Computed values

compound	case	method	remark	result
antipolar o-HfO<sub>2</sub> (210) film (Pbca, freestanding, 12 cation layers thick)	clean slab, indexed to a 10.0 × 5.2 × 5.0 Å bulk cell	r²SCAN+rVV10	not checked against measurements	distance between cation planes 1 and 2, counting inward from the surface (average of top and bottom faces) 1.274 Å; distance between cation planes 2 and 3, counting inward from the surface (average of top and bottom faces) 2.222 Å; distance between cation planes 3 and 4, counting inward from the surface (average of top and bottom faces) 1.478 Å; distance between cation planes 4 and 5, counting inward from the surface (average of top and bottom faces) 2.087 Å; distance between cation planes 5 and 6, counting inward from the surface (average of top and bottom faces) 1.535 Å; distance between cation planes 6 and 7, counting inward from the surface (average of top and bottom faces) 2.067 Å
a free-standing (100) film of 2 cation layers cut from polar orthorhombic (Pca21) ZrO2	polar axis c, with 2 H2O taken up on each face per 26 Å² cell	r²SCAN+rVV10	not checked against measurements	distance between cation planes 1 and 2, counting inward from the surface (average of top and bottom faces) 2.688 Å
freestanding (100)-oriented monoclinic Hf<sub>0.5</sub>Zr<sub>0.5</sub>O<sub>2</sub> (P21/c) thin film with a thickness of 6 cation layers	Hf planes alternating with Zr planes, NH<sub>3</sub> coverage: 1 per 27 Å² cell on each face	r²SCAN+rVV10	not checked against measurements	distance between cation planes 1 and 2, counting inward from the surface (average of top and bottom faces) 2.216 Å; distance between cation planes 2 and 3, counting inward from the surface (average of top and bottom faces) 2.795 Å; distance between cation planes 3 and 4, counting inward from the surface (average of top and bottom faces) 2.245 Å